B1 magnesia, Bi_Mg defect, net charge +1 e / r2SCAN meta-GGA / radial distance R of the 6 nearest O atoms from Bi 2.26 angstrom / k_stretch(Bi–O) for the 6 nearest O atoms 6.5 eV/Å²